Calculated properties

Q: What does hybrid DFT (HSE06) give for Ga4Mn3 (10-11) (R-3m) (10.6 Å slab) (remark: doubtful: it includes the strain energy of another functional's geometry)?
A: The surface energy is 0.64 J/m2.

Task: estimate the DFT (PBEsol) result for Br2Cl4PdTl2 (100) (I4/mmm) (13.9 Å slab).
Answer: surface energy 0.09 J/m2

Q: What does DFT (PBEsol) give for BaIn5Rh2 (010) (Immm) (11.7 Å slab)?
A: The surface energy is 0.95 J/m2.

Q: What does MACE-MPA-0 (machine-learned potential) give for Ni2Sn3 (10-11) (R-3c) (10.5 Å slab)?
A: The surface energy is 0.89 J/m2.

Task: estimate the TM result for the (0001) surface of NiSn3 (P63/m) (5.9 Å film) (remark: doubtful: it includes the strain energy of another functional's geometry).
Answer: surface energy 0.71 J/m2

Q: What does DFT (r2SCAN) give for the (10-10) surface of Al3AsSb2 (P63mc) (7.3 Å film)?
A: The surface energy is 0.57 J/m2.

Q: What does PET-OMat-S (machine-learned potential) give for the (11-20) surface of Fe3CoNi (R3m) (3.7 Å film) (remark: not the ground state)?
A: The surface energy is 2.34 J/m2.

Task: estimate the DFT (r2SCAN) result for Ag2GeSTe2 (100) (Cmc21) (13.0 Å slab).
Answer: surface energy 0.11 J/m2

Task: estimate the DFT (r2SCAN) result for the (100) surface of VAlO3 (P21/m) (19.6 Å film) (remark: not the ground state).
Answer: surface energy 1.62 J/m2

Q: What does r2SCAN+rVV10 give for the (010) surface plane of ZnTiO3 (zinc metatitanate) (Cmc21) (13.7 Å slab)?
A: The surface energy is 0.83 J/m2.

Q: What does DFT (r2SCAN) give for AsTiV (101) (P4/nmm) (9.5 Å slab)?
A: The surface energy is 2.45 J/m2.

Task: estimate the DFT (PBEsol) result for KO6RuTe (11-20) (P312) (5.2 Å slab) (remark: not the ground state).
Answer: surface energy 0.37 J/m2

Task: estimate the DFT (r2SCAN) result for AgCuMg4 (100) (I422) (9.7 Å slab).
Answer: surface energy 1.07 J/m2

Task: estimate the hybrid DFT (HSE06) result for Al6Co5Ir (010) (Cmmm) (18.2 Å slab) (remark: doubtful: it includes the strain energy of another functional's geometry).
Answer: surface energy 2.48 J/m2

Q: What does DFT-LDA give for Al3IrNi2Y3 (10-10) (P-62m) (18.1 Å slab) (remark: doubtful: it includes the strain energy of another functional's geometry)?
A: The surface energy is 1.65 J/m2.

Q: What does CHGNet 0.3.0 (machine-learned potential) give for Cl6CrNaTl2 (10-10) (P-3m1) (17.9 Å slab)?
A: The surface energy is 0.04 J/m2.